Crystal	Symmetry	Case	Theory	Remark	Result
ZnInGaO4 (zinc indium gallium oxide)	R3m, no. 160	Ge atom occupying an In lattice site, modeled as ordered, net charge +1 per defect, ignoring phonon scattering by free carriers, mean over all directions	PBEsol (partly with r2SCAN force constants) + T-matrix and Boltzmann transport	the same calculation in r2SCAN missed its lab check on dopants that give free carriers; the defect's scattering is probably a little low; the real, disordered material conducts heat much less well	defect concentration for a 10% reduction in lattice thermal conductivity at 300 K 1.5e+20 cm⁻³
zinc blende InP	-	phosphorus vacancies, defects of charge +3, ignoring scattering from mobile carriers	PBEsol (partly with r2SCAN force constants) + T-matrix and Boltzmann transport	the same calculation in r2SCAN missed its lab check on dopants that give free carriers; the defect's scattering is probably a little low; a lower structure may have been missed; this charge state may not be the stable one	defect concentration for a 10% reduction in lattice thermal conductivity at 300 K 5.8e+17 cm⁻³; defect concentration for a 50% reduction in lattice thermal conductivity at 300 K 1.4e+19 cm⁻³
zinc blende SiC	-	Te atom occupying a C lattice site, defects of charge +2, ignoring scattering from mobile carriers	HSE06 (partly with r2SCAN force constants) + T-matrix and Boltzmann transport	the same calculation in r2SCAN missed its lab check on dopants that give free carriers; the defect's scattering is probably a little low; may not be converged in the phonon mesh	defect concentration for a 10% reduction in lattice thermal conductivity at 300 K 1.4e+18 cm⁻³; defect concentration for a 50% reduction in lattice thermal conductivity at 300 K 3.6e+19 cm⁻³
cubic diamond (C)	-	Na in an interstitial position, defects of charge +1, ignoring scattering from mobile carriers	HSE06 (partly with r2SCAN force constants) + T-matrix and Boltzmann transport	the same calculation in r2SCAN missed its lab check on dopants that give free carriers; from a small supercell, whose images affect the defect strongly	defect concentration for a 10% reduction in lattice thermal conductivity at 300 K 1.3e+18 cm⁻³; defect concentration for a 50% reduction in lattice thermal conductivity at 300 K 1.9e+19 cm⁻³